Simulation summary

HSE06 predicts that a N_B-Hᵢ pair in h-BN [P6₃/mmc, #194] (at the measured lattice, charge 0, spin 1/2, about Cs symmetry, nucleus: B with 3 N at 1.44 to 1.45 Å, 3.06 Å from the atom with the most spin, mean of 2 alike) (remark: in a test radical the isotropic part was over 25% off the all-electron value) has an isotropic ¹¹B hyperfine coupling a of -0.09 MHz and an axial ¹¹B hyperfine coupling b (A∥ = a + 2b) of 0.72 MHz.